{"formula": "CaF2", "sg": "Fm-3m", "case": "Pt migration by the interstitial mechanism, path: the lowest for long-range travel, charge 0", "xc": "DFT (PBEsol)", "remark": "a rival form or path lies close; not checked against measurements", "pressure derivative of the migration barrier, dE_m/dP [Å³]": -1.4, "strain derivative of the migration barrier for biaxial strain in the (001) plane (tensile positive), minimum over orientations [meV/%]": -11, "dE_m/dε for in-plane biaxial strain, (001) plane (ε > 0 in tension, max. over orientations) [meV/%]": 23, "lowest (signed) strain coefficient of the migration energy among orientations, under uniaxial tension along [110] [meV/%]": -36, "max. dE_m/dε over orientations (uniaxial stress ∥ [110], tensile ε > 0) [meV/%]": 47}
{"formula": "alpha-quartz GeO2", "sg": "P3121", "case": "Cr migration by the interstitial mechanism, path: the lowest for long-range travel along one line, charge +3", "xc": "hybrid DFT (HSE06)", "remark": "a rival form or path lies close; not checked against measurements", "pressure derivative of the migration barrier, dE_m/dP [Å³]": 10.0}
{"formula": "cubic boron nitride", "case": "migration of the molybdenum interstitial, path: the lowest for long-range travel, charge +2", "xc": "DFT (PBEsol)", "remark": "a rival form or path lies close; not checked against measurements", "pressure derivative of the migration barrier, dE_m/dP [Å³]": -3.4, "strain derivative of the migration barrier for biaxial strain in the (001) plane (tensile positive), minimum over orientations [meV/%]": 74, "dE_m/dε for in-plane biaxial strain, (001) plane (ε > 0 in tension, max. over orientations) [meV/%]": 200, "lowest (signed) strain coefficient of the migration energy among orientations, under uniaxial tension along [110] [meV/%]": -24, "max. dE_m/dε over orientations (uniaxial stress ∥ [110], tensile ε > 0) [meV/%]": 220}